* Pca2_1 Hf0.5Zr0.5O2 (001) slab in vacuum (6 cation layers), after uptake of 2 H2O on each of the two surfaces of a 26 Å² cell, polar axis [001], Hf and Zr occupying alternate planes, face polarity assigned from the original cut: r2SCAN+rVV10 (remark: not checked against measurements; the film left that phase as it relaxed, and what it became depends on the search) average bond length d_avg of O coordinated to 2 metal atoms at the surface with negative polarization charge 2.01 Å, mean Bader charge on O atoms coordinated to 2 cations on the negatively poled surface -1.26 e, average bond length d_avg of O coordinated to 4 metal atoms at the surface with negative polarization charge 2.18 Å, mean Bader charge on O atoms coordinated to 4 cations on the negatively poled surface -1.36 e, avg. OH–cation bond length (OH bound to 1 cation, negative polar face) 2.10 Å, average QTAIM charge of OH with 1 cation neighbor at the surface with negative polarization charge -0.67 e
* vacuum-separated HfO2 (011) slab containing 7 cation layers and constructed from the monoclinic structure (space group P21/c), adsorbate-free: r2SCAN+rVV10 (remark: not checked against measurements) avg. O bond length (O CN = 2, lower-E_vac side) 1.97 Å, mean Bader (AIM) charge per O atom bonded to 2 cations at the face whose vacuum level lies lower -1.22 e, avg. O bond length (O CN = 3, lower-E_vac side) 2.11 Å, mean Bader (AIM) charge per O atom bonded to 3 cations at the face whose vacuum level lies lower -1.32 e